DFT results

1st TS of Sc-N scission in ScN wet etching (etchant HCl, water solvent, cluster model ScCl₂(H₂O)-NHSc(OH)₂(H₂O)), 3 further explicit waters, etchant at 1 mol/L, its parts already together, a path on which the metal first binds the new group; at this point: Sc-Cl forms
functional: B3LYP-D4/C-PCM
Sc-N bond distance (bond to the leaving group): 2.180 Å
imaginary frequency (absolute value): 60 cm-1
length of the partially formed Sc-Cl bond: 3.760 Å
angle between the incoming and leaving groups at the reaction center: 71 °